First-principles data

According to ωB97X-D3(BJ), the abstraction saddle point of the gas-phase reaction WCl5 + CH3 → WCl4 + CH3Cl (along the triplet reaction coordinate) has a W-Cl distance (breaking bond) of 2.30 Å, a MBO(W–Cl) for the breaking bond of 1.05, a bond-forming C···Cl distance of 2.59 Å and a Mayer bond order of the forming C-Cl bond of 0.17.
According to ωB97X-D3(BJ), the gas-phase ligand exchange WCl5 + SiH3N(CH3)2 → W(N(CH3)2)Cl4 + SiH3Cl has a reacting W-Cl bond length in reactant 1 of 2.30 Å, a Mayer bond order (MBO) of the reactive W–Cl bond in the first reactant of 1.10, a Hirshfeld charge of W in the first reactant of 0.51 e, a separation between the Si and N atoms of the second reactant's reacting bond of 1.72 Å, a MBO of the reacting Si–N bond in reactant 2 of 1.11 and a q_Hirshfeld(Si) in reactant 2 of 0.34 e.
According to ωB97X-D3(BJ), WCl5 + SiF2 → W(SiClF2)Cl4 (insertion, gas phase) has a reacting W-Cl bond length in reactant 1 of 2.30 Å, a Mayer bond order (MBO) of the reactive W–Cl bond in the first reactant of 1.10 and a Hirshfeld charge of W in the first reactant of 0.51 e.
According to ωB97X-D3(BJ), the transition state of the gas-phase ligand exchange WCl5 + Si2H6 → WHCl4 + SiH3SiH2Cl (doublet path) has a W-Cl distance (breaking bond) of 2.50 Å, a MBO(W–Cl) for the breaking bond of 0.53, a Si-H distance (breaking bond) of 1.76 Å, a MBO(Si–H) for the breaking bond of 0.32, a bond-forming W···H distance of 1.76 Å and a Mayer bond order of the forming W-H bond of 0.57.